Computed values

Within r2SCAN+rVV10, the etch step (*N)2SiF2 + HF(g) + HF(g) → (*N)SiF3 + *NH + HF(g) (HF breaking the Si-N back bond, with a second HF as the proton's relay; once the site has reacted with 1 HF) on a-Si3N4 with 4.3 NH2/nm² and 4.3 NH/nm² (at the Si that starts bonded to F at 1.59, F at 1.60, N at 1.71 and N at 1.73 Å, whose 1.71 Å bond breaks, 1.16 nm² cell) (remark: its edge-sharing tetrahedra may be unusually reactive; one patch of a glass that a learned potential made; one site of one small amorphous model; the surface is metastable, as it has a lower form) is found to have a length of the new Si-F bond in the product of 1.64 Å and a length of the new N-H bond in the product of 1.01 Å. Within r2SCAN+rVV10, the etch step (*O)3SiF + HF(g) + NH3(g) → (*O)2SiF2 + *OH + NH3(g) (HF breaking the Si-O back bond, with NH3 as the proton's relay) on SiO2 (amorphous, free surface OH: 1.4 nm⁻²) (at the Si that starts bonded to F at 1.58, O at 1.63, O at 1.63 and O at 1.65 Å, whose 1.65 Å bond breaks, 1.45 nm² cell) (remark: one patch of a glass that a learned potential made; one site of one small amorphous model; the surface is metastable, as it has a lower form) is found to have a length of the new Si-F bond in the product of 1.58 Å and a length of the new O-H bond in the product of 0.96 Å. Within r2SCAN+rVV10, the etch step (*Si)2(*SiH)Si(NH2) + HF(g) → (*Si)(*SiH)SiF(NH2) + *SiH (HF breaking the Si-Si back bond) on slab of Si(100)-(2×1) with one NH2 and one H bonded to every dimer, NH2 lining one side of the row and H the other (1.18 nm² cell) is found to have a length of the new Si-F bond in the product of 1.62 Å and a length of the new Si-H bond in the product of 1.49 Å.